Computed values

Task: estimate the PBEsol ΔSCF on r²SCAN+rVV10 geometries result for a C atom (bonded to 3 H and C; 2.6 Å above the adsorbate-free surface's top heavy atom) of intact adsorbed Zr(NEtMe)4 on amorphous Al2O3 surface at a coverage of 7.2 OH per nm² (coverage 0.45 per nm²) (remark: not checked against measurements; one small patch, and a learned potential made the glass; the surface is metastable, as it has a lower form; at best metastable, as a reacted form is lower; a bond of the surface opens).
Answer: C 1s core-level shift (CLS) relative to C bonded to 3 H and C in gas-phase Zr(NEtMe)4 -0.39 eV

Task: estimate the RPBE//rev-vdW-DF2 result for the reaction CH3CH2I* → CH3CHI* + H* on Ru(0001) precovered with 1.3 hfac per nm² (1.59 nm² cell, hfac: hexafluoroacetylacetonate) (remark: any barrier to entering the layer is left out; only an estimate, as no saddle converged; further bonds break past the saddle).
Answer: apparent activation energy relative to the gas-phase reactant 0.42 eV

Q: What does HSE06-D3(BJ)//r²SCAN+rVV10 with a ωB97M-V cluster correction give for the etch step (*O)SiF2(CH3) + HF(g) → *OH + SiF3(CH3)(g) (HF breaking the last Si-O back bond) on α-cristobalite SiO2(101) surface with 4.9 single silanols/nm² (1.63 nm² cell) (remark: not checked against measurements)?
A: The reactant adsorption energy (negative if bound) is -0.56 eV, the ΔE_rxn with reactants and products at infinite separation is 0.00 eV, the reaction energy ΔE_r (free reactants to adsorbed products, desorption excluded) is -0.34 eV and the desorption energy of the gas-phase product is 0.35 eV.

Q: What does r²SCAN with HSE06 band edges give for Ge-site Pd in quartz-type germanium oxide (in the growth that favours it most, with chemical potentials relative to the elements of -0.08 eV for Pd and -3.08 eV for Ge) (remark: not checked against measurements)?
A: The defect formation energy of the +2 charge state for E_F at the valence band edge is 1.42 eV, the defect formation energy of the +1 charge state for E_F at the valence band edge is 2.54 eV, the defect formation energy of the 0 charge state for E_F at the valence band edge is 4.19 eV, the defect formation energy of the -1 charge state for E_F at the valence band edge is 7.37 eV, the defect formation energy of the -2 charge state for E_F at the valence band edge is 12.19 eV and the formation energy (E_F = E_g/2) is 4.19 eV.